DFT results

According to mBJ, MgCdZnO3 [P2_1, no. 4] has a directional harmonic mean hole mass ⟨1/m_h*⟩⁻¹ of 1.378 m_e.